RuLiP$_2$O$_6$ (space group R3) by GGA-PBEsol (remark: doubtful) => volume 17.0 Å³/atom
NbCaNO$_2$ (space group P4mm) by r²SCAN => volume 13.7 Å³/atom
BaPd2Si (space group R-3m) by r²SCAN => volume 22.6 Å³/atom
Zr2NbCo6Sn3 (space group Immm) by r2SCAN+rVV10 => volume 15.0 Å³/atom
IrNaRb$_2$Cl$_6$ (space group I4/m) by PET-MAD-S 1.6 (machine-learned potential) => volume 26.0 Å³/atom
TiPt2Se6 (space group P-3m1) by r2SCAN+D3(BJ) => volume 21.6 Å³/atom
AlCoPtTa (space group P4mm) by MS-B86bl => volume 13.7 Å³/atom
LuSb₂O₄Cl (space group No. 123) by r²SCAN => volume 15.3 Å³/atom